First-principles data

compound	symmetry	case	functional	remark	γ_surf [J/m²]
V₁₀Mo(001) surface	C2/m	5.6 Å film	HSE06 hybrid DFT	doubtful: it includes the strain energy of another functional's geometry	3.12
LaZr₂Ir₂(100) surface	I4/mmm	6.8 Å film	HSE06 hybrid DFT	doubtful: it includes the strain energy of another functional's geometry	1.68